Relaxed structures from a DFT study of the gas-phase silylation VCl4 + Si2Cl6 → V(SiCl3)Cl3 + SiCl4

They can include metastable forms and fragments. Learned potentials proposed many of the starting structures.

A free molecule (6 Cl, 1 Si and 1 V atoms, doublet), relaxed in ωB97X-D3(BJ):
8
pbc="F F F"
V 0.715 1.129 -0.442
Cl 2.443 0.01 -0.899
Cl -0.731 1.686 -1.902
Cl 0.51 2.206 1.386
Cl 0.51 -1.705 1.853
Si -0.478 -0.841 0.304
Cl -2.337 -0.311 0.919
Cl -0.633 -2.174 -1.219
